bare Co(0001) facet, reaction AlMe2* → AlMe* + Me* (further dissociation; following AlMe3 → AlMe2* + Me*; the grafted Al is bonded to three Co of the surface), 0.84 nm² surface cell | r2SCAN+rVV10 (remark: not checked against measurements) | ΔE_rxn: -0.45 eV | ΔEr (product at best site found): -0.55 eV
reaction Ta(NH3)Cp(CO)2* → TaCp(CO)2* + NH3* on N-terminated ε-TaN(10-11) | optB88-vdW//rev-vdW-DF2 (remark: the same calculation in rev-vdW-DF2 missed its lab check; a bond is so stretched that an adsorbate may be little more than its pieces; a pose with a barely broken bond is lower; further bonds break past the saddle) | ETS − EIS, with the adsorbed reactant as initial state: 0.52 eV